Compound; System; Functional; Remark; Result
V_O containing one H in amorphous In_2Ga_1Zn_1O_x; N = 5 sites, environment 3 In + 1 Zn, mean; HSE06 hybrid DFT; "a learned potential made the glass; not checked against measurements"; "H incorporation energy per atom in the vacancy, referenced to H2 gas, charge 0 when empty and +1 when filled, Fermi level at the CBM (negative is favorable) -0.33 eV; H incorporation energy per atom in the vacancy, referenced to H2 gas, charge +2 when empty and +1 when filled, Fermi level at the CBM (negative is favorable) -0.37 eV"
the aqueous reaction H2O + Zr(OH)3(NHZr(OH)3) → Zr(OH)3(NH2) + Zr(OH)4; undissociated molecules at 1 mol/L in pure water, no explicit solvent; ωB97M-V/SMD//B3LYP-D4; checked against only a few measurements; "Gibbs free energy change for the reaction at 25 °C -75.2 kJ mol⁻¹; ΔrE (electronic) -47.3 kJ mol⁻¹"